DFT results

clean AlAs(110) slab, reaction GeH4(g) → GeH3* + H* (dissociative adsorption; GeH3 goes to the Al atom and H to the As atom) at two bonded surface atoms (bare Al and bare As), slab area 1.36 nm² per cell by r2SCAN+rVV10 (remark: its k-points omit Γ, so the gap may be too wide) => calculated thin-slab band gap including surface states before the reaction 1.85 eV, calculated E_gap (thin slab, incl. surface states, TS) 1.89 eV, calculated thin-slab band gap including surface states with the products adsorbed 1.93 eV
α-cristobalite SiO2(101) with 4.9 single silanols per nm², reaction In-O-H* + SiMe3(NMe2) → In-O-SiMe3* + HNMe2 (next cycle's ligand exchange; following O-H* + InMe3 → O-InMe2* + CH4 and then O-InMe2* + H2O → O-InMe(OH)* + CH4 and then O-InMe(OH)* + H2O → O-In(OH)2* + CH4; the grafted In is bonded to one O and one OH of the surface), 1.63 nm² cell by HSE06-D3(BJ)//r2SCAN+rVV10 (remark: the starting surface has a lower form) => calculated thin-slab band gap including surface states before the reaction 6.17 eV, position of the slab's highest filled level on the vacuum scale prior to the reaction step -8.52 eV, E_LUMO − E_vac of the slab before reaction -2.35 eV, calculated gap between the highest occupied and lowest unoccupied levels of the reacted thin slab (surface states included, any gaseous product removed) 5.66 eV, post-reaction HOMO level of the slab relative to E_vac (any gaseous by-product removed) -7.66 eV, vacuum-aligned lowest empty level of the slab after reaction and purge of any gaseous product -2.01 eV
F/NH-terminated a-Si3N4 (4.3 F/nm², 4.3 NH/nm²), etch step (*N)SiF3 + ClF3(g) → *N(ClF2) + SiF4(g) (ClF3 breaking the last Si-N back bond; once the site has reacted with 2 HF), Si center with bond distances of 1.57, 1.58 and 1.58 Å to F and 1.67 Å to N before reaction, 1.67 Å bond cleaved, 1.16 nm² simulation cell by HSE06-D3(BJ)//r2SCAN+rVV10 (remark: one patch of a glass that a learned potential made; one site of one small amorphous model; the surface is metastable, as it has a lower form) => calculated band gap of the thin slab before the reaction step, including surface states 5.07 eV, vacuum-referenced highest occupied eigenvalue of the slab prior to the step -6.88 eV, vacuum-aligned LUMO level of the starting slab -1.81 eV
Si0.5Ge0.5(100)-(2×1), with one F on each dimer atom, etch step (*Ge)(*Si)(*SiF)GeF + F2(g) → (*Ge)(*SiF)GeF2 + *SiF (F2 breaking the Ge-Si back bond), at the Ge that starts bonded to F at 1.75, Si at 2.40, Si at 2.47 and Ge at 2.44 Å, whose 2.40 Å bond breaks, 1.22 nm² cell by HSE06-D3(BJ)//r2SCAN+rVV10 (remark: its k-points omit Γ, so the gap may be too wide; one random arrangement of the alloy) => calculated band gap of the thin slab before the reaction step, including surface states 1.82 eV, vacuum-referenced highest occupied eigenvalue of the slab prior to the step -7.38 eV, vacuum-aligned LUMO level of the starting slab -5.55 eV, calculated post-step slab gap (thin slab, incl. surface states, free of gaseous products) 1.97 eV, E_HOMO of the reacted slab (E_vac = 0, any gas product removed) -7.58 eV, lowest unoccupied eigenvalue of the reacted slab, referenced to the vacuum level, with no gas-phase products present -5.62 eV
AlN(11-20), otherwise clean, reaction H2O(g) + Cl* → OH* + HCl(g) (exchange with a surface group; the molecule's H atom bonds to the surface group's Cl atom, and the rest of the molecule stays on the surface) at a surface Al atom, hydrogen attached to an adjacent nitrogen atom, in-plane cell area 1.07 nm² by HSE06-D3(BJ)//r2SCAN+rVV10 (remark: its k-points omit Γ, so the gap may be too wide) => calculated thin-slab band gap including surface states before the reaction 4.35 eV, position of the slab's highest filled level on the vacuum scale prior to the reaction step -6.75 eV, E_LUMO − E_vac of the slab before reaction -2.40 eV, calculated gap between the highest occupied and lowest unoccupied levels of the reacted thin slab (surface states included, any gaseous product removed) 4.33 eV, post-reaction HOMO level of the slab relative to E_vac (any gaseous by-product removed) -6.59 eV, vacuum-aligned lowest empty level of the slab after reaction and purge of any gaseous product -2.25 eV
hydroxylated m-ZrO2(-111) slab carrying 4.5 bridging OH groups per square nanometre, reaction O-H* + Zr(MeCp)2Me(OMe) → O-Zr(MeCp)2Me* + MeOH (first ligand exchange), slab area 1.33 nm² per cell by r2SCAN+rVV10 => calculated thin-slab band gap including surface states before the reaction 4.43 eV, calculated E_gap (thin slab, incl. surface states, TS) 3.68 eV
pristine (1-102) facet of α-Al2O3, etch step (*Cl)2(*O)2AlCl → the surface without it + AlCl3(g) (AlCl3 leaving; once the site has reacted with 3 HCl), supercell cross-section 1.22 nm² by HSE06-D3(BJ)//r2SCAN+rVV10 (remark: the saddle covers only part of the step) => calculated electronic gap of the thin slab model at the TS geometry, counting surface states 5.81 eV
Ge(111), with one H on each top Ge atom, etch step (*Ge)SiCl3 + HCl(g) → *GeH + SiCl4(g) (HCl breaking the last Si-Ge back bond), 1.25 nm² cell by HSE06-D3(BJ)//r2SCAN+rVV10 (remark: its k-points omit Γ, so the gap may be too wide) => calculated band gap of the thin slab before the reaction step, including surface states 1.82 eV, vacuum-referenced highest occupied eigenvalue of the slab prior to the step -5.17 eV, vacuum-aligned LUMO level of the starting slab -3.34 eV, calculated electronic gap of the thin slab model at the TS geometry, counting surface states 1.55 eV, calculated post-step slab gap (thin slab, incl. surface states, free of gaseous products) 1.82 eV, E_HOMO of the reacted slab (E_vac = 0, any gas product removed) -4.87 eV
H-terminated Si(110) (one H per surface Si atom), etch step Br2(g) → Br (held as an anion, near the surface but with no covalent bond to it) + Br (on a further Si and its neighbour Si), with the surface's Si-Si parted (the first reaction of Br2 near the Si-Si chain bond of (*Si)(*SiH)2SiBr), supercell cross-section 1.25 nm² by HSE06-D3(BJ)//r2SCAN+rVV10 (remark: its k-points omit Γ, so the gap may be too wide) => calculated band gap of the thin slab before the reaction step, including surface states 2.51 eV, vacuum-referenced highest occupied eigenvalue of the slab prior to the step -5.71 eV, vacuum-aligned LUMO level of the starting slab -3.20 eV, calculated electronic gap of the thin slab model at the TS geometry, counting surface states 2.03 eV, calculated band gap of the thin slab with adsorbed products, including surface states 1.94 eV
amorphous Si2N2O with 1.7 NH2, 3.4 OH and 3.4 NH per nm², etch step (*NH)2(*O)Si(OH) + HF(g) → (*NH)2SiF(OH) + *OH (HF breaking the Si-O back bond), at the Si that starts bonded to O at 1.62, O at 1.66, N at 1.70 and N at 1.73 Å, whose 1.66 Å bond breaks, 1.18 nm² cell by HSE06-D3(BJ)//r2SCAN+rVV10 (remark: one patch of a glass that a learned potential made; one site of one small amorphous model; the surface is metastable, as it has a lower form) => calculated band gap of the thin slab before the reaction step, including surface states 5.19 eV, vacuum-referenced highest occupied eigenvalue of the slab prior to the step -6.25 eV, vacuum-aligned LUMO level of the starting slab -1.06 eV, calculated electronic gap of the thin slab model at the TS geometry, counting surface states 5.24 eV
C(100)-(2×1) diamond surface bearing two H per surface dimer, one on each atom, etch step (*C)2(*CH)CH + HCl(g) → (*C)2(*CH)CCl + H2(g) (HCl replacing H), supercell cross-section 1.01 nm² by HSE06-D3(BJ)//r2SCAN+rVV10 (remark: its k-points omit Γ, so the gap may be too wide) => calculated band gap of the thin slab before the reaction step, including surface states 4.62 eV, vacuum-referenced highest occupied eigenvalue of the slab prior to the step -5.11 eV, vacuum-aligned LUMO level of the starting slab -0.49 eV, calculated electronic gap of the thin slab model at the TS geometry, counting surface states 1.58 eV, calculated post-step slab gap (thin slab, incl. surface states, free of gaseous products) 4.62 eV, E_HOMO of the reacted slab (E_vac = 0, any gas product removed) -5.54 eV